MVS run on CsAlSe2 in C2/c finished: hole mass (harmonic mean over directions) = 1.644 m_e
DFT (r2SCAN) run on Cr5Te6Se2 in C2/m, No. 12, V_Se (q = 0), 26 atoms/cell finished: density of states within about 0.4 eV of the Fermi level = 0.313 states/eV per atom, spin polarisation near the Fermi level = 68.46 %, net spin moment of the cell = 30.18 μB, largest spin moment on one atom = 3.434 μB
r2SCAN+SOC run on Sc4Ir3Ag in R-3m, No. 166 (remark: doubtful: it includes the strain energy of another functional's geometry) finished: formation energy = -0.9 eV per atom
DFT (r2SCAN) run on Sr3Pd2As3 in Cmcm, No. 63, (010) surface plane, 11.2 Å thick film finished: surface energy = 0.6 J/m²
DFT (LDA) run on Sn3Te in P4/mmm, No. 123, (110) surface plane, 6.1 Å thick film (remark: doubtful) finished: work function = 4.7 eV
DFT-PBEsol run on Ti2CoGa in P4/mmm, No. 123, Pd_Co, on 1 of 8 sublattice sites finished: lattice constant a = 2.771 Å, lattice constant c = 7.317 Å, mean distance from the doped site to its 12 nearest neighbours = 2.680 Å, change in volume per atom = 1.202 %
r2SCAN+SOC run on Ta3Ag2 in I4/mmm, No. 139, (110) surface plane, 4.7 Å thick film (remark: doubtful) finished: density of states within about 0.2 eV of the Fermi level = 0.693 states/eV per atom
DFT (r2SCAN) run on Rb2CdF4 in I4/mmm, No. 139, (001) surface plane, 20.7 Å thick film finished: surface energy = 0.2 J/m²